Calculated properties

* double perovskite Ba2CaTeO6: r2SCAN density 6.01 g/cm³, energy relative to competing phases -93 meV/atom, atomisation energy per atom 5.18 eV per atom; vs lab value: density = 6.04 g/cm³ (perovskite-type, X-ray density)
* Mg2Si in Fm-3m, interstitial Au: r²SCAN, against HSE06's band edges acceptor level position above E_v 0.35 eV, deepest defect transition level, from the nearer of the VBM and CBM 0.21 eV
* monoclinic pentavanadium octasulfide in C2/m, (11-1) slab: r²SCAN+rVV10 electron affinity (semilocal DFT) 5.33 eV, IE (semilocal DFT) 5.48 eV
* monoclinic Sr7Mn4O13 in P2_1/c: r2SCAN cell volume per atom 14.0 Å^3/atom
* tetragonal Hg3BeTe4 in I-42m, (102) slab: r²SCAN+rVV10 surface energy σ 0.31 J m⁻²
* tetragonal La2ReO5 in I4/m: HSE06 with spin-orbit coupling where it matters, over all directions electron effective mass 1.69 m_e
* Ta3GaB in Cmcm: r2SCAN cell volume per atom 15.1 Å^3/atom
* rhombohedral BiCuP2Se6 in R-3: r²SCAN+rVV10 bulk modulus K 28 GPa
* orthorhombic NaCaTa2O6 in Cmmm, (110) slab: r2SCAN (remark: perhaps lowered by a distortion) surface energy σ 1.12 J m⁻²
* AlAsO4 in I-4: DD-r²SCANH with spin-orbit coupling computed E_g 9.57 eV
* Mg3ZnSe4 in Pmn21, (010) surface: r2SCAN ionization potential 6.40 eV
* tetragonal Sr2Rh4SnSb3 in P-4m2: r2SCAN (remark: the magnetic order is undecided) site magnetic moment (max.) 0.27 μ_B, saturation magnetization 0.03 T, modulus of the electron spin polarization P(E_F) 6 %, FM stabilisation energy against the most favourable competing order 1 meV per magnetic atom
* monoclinic lithium zirconium phosphate in P2_1/c: r²SCAN+rVV10 (remark: with most of the surface rearranged) crystal elongation from the Wulff construction 1.02, flatness of the crystal's equilibrium form 1.322, relative area of the most exposed facet family in the Wulff construction 30 %, surface energy weighted by Wulff facet area fractions 1.12 J m⁻², formation energy of a 5 nm nanoparticle -2.846 eV per atom, sphericity of the Wulff shape 0.90
* monoclinic Cu2ZnSiTeSe3 in Cm, (221) slab: r²SCAN+rVV10 (remark: a learned potential puts a cut that couldn't be used 0.08 J/m² lower) electron affinity (semilocal DFT) 4.19 eV, IE (semilocal DFT) 5.03 eV
* monoclinic CuNbTe2 in P2_1/m: r2SCAN bulk modulus K 70 GPa
* tetragonal BeHgSi2P4 in I-4, (100) slab: r2SCAN surface energy σ 0.77 J m⁻²
* cubic CaZrPd2 in Fm-3m, (110) slab: r2SCAN work function φ 3.13 eV
* orthorhombic Nb3Be2B4 in Cmmm, (010) slab: r2SCAN work function φ 4.71 eV
* tetragonal CoGa2 in P4/mmm: r2SCAN bulk modulus K 133 GPa
* GaAl2As3 in Cc: r2SCAN bulk modulus K 75 GPa
* tetragonal Mg5Ag3 in I4/mcm: r2SCAN computed E_g 0.00 eV
* CeGa4 in Imma: r2SCAN formation enthalpy -0.47 eV per atom
* orthorhombic KSi3As3 in Pbam: r2SCAN density 3.23 g/cm³, energy relative to competing phases -53 meV/atom, atomisation energy per atom 3.69 eV per atom
* monoclinic GdBr2Cl in C2/m: r²SCAN+rVV10 modulus of rigidity (G) 5 GPa, Young's modulus E 14 GPa